Task: estimate the PBEsol ΔSCF on r2SCAN geometries result for interstitial platinum in sapphire (aluminum(III) oxide) (charge 0, atom: O with 2 Al at 1.74 to 1.84 Å and 1 Pt at 1.91 Å, 1.9 Å from the defect) (remark: such values missed their lab check).
Answer: O 1s core-level shift relative to the perfect crystal -0.68 eV

Task: estimate the transition-state theory on r2SCAN+rVV10 result for H2O adsorbed on a full inhibitor layer of trimethoxy(propyl)silane (bound by Si(nPr)(OMe)3 + H* → SiC5H13O2* + CH4O; 2.0 per nm²) on amorphous TiO2 with 4.1 OH/nm² (1.46 nm² cell) (remark: this method missed its lab check on layers' densities and losses; one patch of a glass that a learned potential made; the reference surface relaxed to a lower form).
Answer: Arrhenius E_a for molecular desorption at 250 °C 0.80 eV, log10 of the desorption prefactor of the molecularly adsorbed species in s⁻¹ at 250 °C 16.1, log10 of the molecular desorption rate constant in s⁻¹ at 150 °C 6.6, log10 of the molecular desorption rate constant in s⁻¹ at 250 °C 8.4, log10 of the molecular desorption rate constant in s⁻¹ at 350 °C 9.7 and log10 of the molecular desorption rate constant in s⁻¹ at 450 °C 10.5